MoO2(HCl)(NH2)Cl adsorbed on Mo/N-terminated β-Mo2N(001) by rev-vdW-DF2 (remark: some starts fell apart, so it may be short-lived) → Mo-N bond length within the adsorbate 2.18 Å, N-H bond length within the adsorbate 1.02 Å, longest Mo-O bond length within the adsorbate 1.88 Å